We ran r2SCAN+rVV10 on a surface Ti atom (bonded to 5 O, and to O of the adsorbate; 1.5 Å below the adsorbate-free surface's top heavy atom) beside the adsorbed product of the step O-Ti(OEt)3* + H2O → O-Ti(OH)(OEt)2* + EtOH (earlier: Ti(OEt)4 monomer binds at O-H and loses OEt as EtOH) on hydroxylated (001) surface of anatase TiO2 with 4.7 terminal OH groups per nm² (adsorbed at an areal density of 0.78/nm²) (remark: the real surface's full reconstruction is left out; the product may have lower forms) and found that its Ti-O bond length (min) is 1.81 angstrom, its max. Ti-O bond distance is 2.08 angstrom and its Ti–O(ads) bond length is 2.00 angstrom.